Simulation summary

crystal; system; functional; remark; result
non-crystalline In–Ga–Zn oxide with [In]:[Ga]:[Zn] = 5:1:6; "O atom (bonded to 1 In and 3 Zn; 2.89 Å from the defect) at an O vacancy holding one H (charge -1; as H on metal; the missing O was bonded to 1 In and 2 Zn; nearest metals Zn at 1.9 Å, Zn at 2.0 Å, In at 2.4 Å, In at 2.7 Å and Zn at 2.8 Å)"; HSE06 on r2SCAN geometries; "such values missed their lab check; a learned potential made the glass; metals trap two of the electrons, and in HSE06 such forms are almost never as stable as charge +1"; ¹⁷O quadrupolar coupling constant C_Q -2.11 MHz
non-crystalline In–Ga–Zn oxide with [In]:[Ga]:[Zn] = 3:2:1; "O atom (bonded to 2 In, 1 Ga and 1 Zn; 3.24 Å from the defect) at an O vacancy (charge 0; the missing O was bonded to 1 In, 1 Ga and 1 Zn; nearest metals Zn at 2.1 Å, In at 2.3 Å, Ga at 2.5 Å, Ga at 2.6 Å and Zn at 3.2 Å)"; LAK on r2SCAN geometries; "such values missed their lab check; a learned potential made the glass"; ¹⁷O quadrupolar coupling constant C_Q 2.51 MHz
amorphous In-Ga oxide (In:Ga = 2:1); "O atom (bonded to 3 In; 2.85 Å from the defect) at an O vacancy (charge 0; the missing O was bonded to 2 In and 2 Ga; nearest metals In at 1.8 Å, Ga at 1.8 Å, In at 2.1 Å, Ga at 2.3 Å and Ga at 3.7 Å)"; HSE06 on r2SCAN geometries; "such values missed their lab check; a learned potential made the glass"; ¹⁷O quadrupolar coupling constant C_Q 5.24 MHz
amorphous Ga-Zn oxide (Ga:Zn = 2:1); O atom (bonded to 2 Ga and 2 Zn at 1.88 to 2.26 Å), defect-free, quenched sample 6; LAK on r2SCAN geometries; "such values missed their lab check; a learned potential made the glass"; ¹⁷O quadrupolar coupling constant C_Q 2.36 MHz
non-crystalline In–Ga–Zn oxide with [In]:[Ga]:[Zn] = 1:2:1; "O atom (bonded to 1 In and 2 Ga; 3.83 Å from the defect) at interstitial H (charge -1; as a hydroxyl; nearest metals Ga at 2.5 Å, In at 2.7 Å, In at 3.0 Å, Ga at 3.1 Å and Zn at 3.1 Å)"; LAK on r2SCAN geometries; "such values missed their lab check; a learned potential made the glass; it may ionize in a larger cell; metals trap two of the electrons, and in HSE06 such forms are almost never as stable as charge +1"; ¹⁷O quadrupolar coupling constant C_Q 4.86 MHz
a-In-Ga-O (cation ratio In:Ga = 3:1); "O atom (bonded to 2 In and 2 Ga; 3.80 Å from the defect) at interstitial H (charge +1; as a hydroxyl; nearest metals In at 2.5 Å, In at 2.7 Å, In at 2.9 Å, In at 3.2 Å and In at 3.3 Å)"; HSE06 on r2SCAN geometries; "such values missed their lab check; a learned potential made the glass"; ¹⁷O quadrupolar coupling constant C_Q 3.41 MHz
amorphous Ga2O3; "O atom (bonded to 3 Ga; 2.92 Å from the defect) at an O vacancy (charge 0; the missing O was bonded to 3 Ga; nearest metals Ga at 1.5 Å, Ga at 1.6 Å, Ga at 2.1 Å, Ga at 3.2 Å and Ga at 3.4 Å)"; HSE06 on r2SCAN geometries; "such values missed their lab check; a learned potential made the glass; the sign means little, as η is near 1"; ¹⁷O quadrupolar coupling constant C_Q 3.95 MHz
non-crystalline In–Ga–Zn oxide with [In]:[Ga]:[Zn] = 3:1:2; "O atom (bonded to 2 In and 2 Zn; 2.98 Å from the defect) at an O vacancy holding one H (charge -1; as H on metal; the missing O was bonded to 1 In and 3 Zn; nearest metals Zn at 1.7 Å, Zn at 1.9 Å, In at 2.0 Å, Zn at 2.1 Å and Zn at 3.3 Å)"; LAK on r2SCAN geometries; "such values missed their lab check; a learned potential made the glass; it may ionize in a larger cell; metals trap two of the electrons, and in HSE06 such forms are almost never as stable as charge +1"; ¹⁷O quadrupolar coupling constant C_Q 2.90 MHz
a-In-Zn-O (cation ratio In:Zn = 1:5); "O atom (bonded to 1 In and 3 Zn; 2.83 Å from the defect) at an O vacancy (charge 0; the missing O was bonded to 1 In and 3 Zn; nearest metals Zn at 1.7 Å, Zn at 1.7 Å, Zn at 1.7 Å, In at 2.5 Å and In at 3.4 Å)"; LAK on r2SCAN geometries; "such values missed their lab check; a learned potential made the glass"; ¹⁷O quadrupolar coupling constant C_Q 0.91 MHz
a-In-Zn-O (cation ratio In:Zn = 1:2); O atom (bonded to 1 In and 3 Zn at 1.93 to 2.15 Å), defect-free, quenched sample 7; LAK on r2SCAN geometries; "such values missed their lab check; a learned potential made the glass"; ¹⁷O quadrupolar coupling constant C_Q 2.22 MHz
amorphous In-Zn oxide (In:Zn = 2:1); "O atom (bonded to 3 In and 1 Zn; 2.69 Å from the defect) at interstitial H (charge -1; as H on metal; nearest metals Zn at 1.6 Å, Zn at 2.4 Å, In at 2.7 Å, In at 3.3 Å and In at 3.4 Å)"; r²SCAN; "such values missed their lab check; a learned potential made the glass; usually not the lowest form at this charge"; "¹⁷O quadrupolar coupling constant C_Q -1.70 MHz; quadrupolar asymmetry parameter ηQ 0.07"
a-Ga-Zn-O (cation ratio Ga:Zn = 1:2); "O atom (bonded to 1 Ga and 2 Zn; 3.96 Å from the defect) at interstitial H (charge -1; as H on metal; nearest metals Zn at 1.7 Å, Zn at 1.7 Å, Zn at 2.6 Å, Ga at 2.7 Å and Zn at 2.7 Å)"; HSE06 on r2SCAN geometries; "such values missed their lab check; a learned potential made the glass; usually not the lowest form at this charge"; ¹⁷O quadrupolar coupling constant C_Q 3.70 MHz
amorphous Ga-Zn oxide (Ga:Zn = 1:1); "O atom (bonded to 2 Ga and 1 Zn; 2.85 Å from the defect) at an O vacancy holding one H (charge -1; as H on metal; the missing O was bonded to 2 Ga and 1 Zn; nearest metals Zn at 1.7 Å, Ga at 1.7 Å, Ga at 2.1 Å, Zn at 3.4 Å and Ga at 3.5 Å)"; r²SCAN; "such values missed their lab check; a learned potential made the glass; metals trap two of the electrons"; "¹⁷O quadrupolar coupling constant C_Q 5.28 MHz; quadrupolar asymmetry parameter ηQ 0.47"
amorphous In-Ga-Zn oxide (In:Ga:Zn = 1:4:1); "O atom (bonded to 1 In and 2 Ga; 3.14 Å from the defect) at an O vacancy (charge +2; the missing O was bonded to 1 In and 3 Ga; nearest metals Ga at 2.1 Å, Ga at 2.2 Å, Ga at 2.3 Å, In at 2.5 Å and Ga at 3.1 Å)"; HSE06 on r2SCAN geometries; "such values missed their lab check; a learned potential made the glass; includes a lasting rearrangement of the glass"; ¹⁷O quadrupolar coupling constant C_Q 5.44 MHz
amorphous In-Ga-Zn oxide (In:Ga:Zn = 3:1:1); "O atom (bonded to 4 In; 3.84 Å from the defect) at an O vacancy (charge 0; the missing O was bonded to 3 In and 1 Zn; nearest metals In at 1.8 Å, In at 2.1 Å, Zn at 2.4 Å, In at 2.4 Å and Ga at 2.9 Å)"; HSE06 on r2SCAN geometries; "such values missed their lab check; a learned potential made the glass; the sign means little, as η is near 1"; ¹⁷O quadrupolar coupling constant C_Q 1.85 MHz
non-crystalline In–Ga–Zn oxide with [In]:[Ga]:[Zn] = 2:3:1; O atom (bonded to 3 Ga at 1.84 to 2.32 Å), defect-free, quenched sample 4; LAK on r2SCAN geometries; "such values missed their lab check; a learned potential made the glass"; ¹⁷O quadrupolar coupling constant C_Q 4.77 MHz